hexagonal HfNbN2 (space group P-6, #174) by DFT-PBE -> DOS within ~0.4 eV of E_F 0.384 states/eV per atom
monoclinic Ni3GeSi2 (space group P21/m, #11), +1% (001) biaxial strain by DFT-PBEsol -> DOS within ~0.4 eV of E_F 0.308 states/eV per atom, strain energy per atom 1.814 meV per atom, direction-averaged in-plane stress σ_ip (positive for tension) 2.408 GPa
monoclinic TiHfCo2Si2 (space group P21/m, #11), with the lattice vectors of TiVCo2Si2 by DFT-PBE -> DOS within ~0.4 eV of E_F 0.707 states/eV per atom
trigonal Zr2CN (space group P-3m1, #164) by DFT-r2SCAN -> DOS within ~0.4 eV of E_F 0.220 states/eV per atom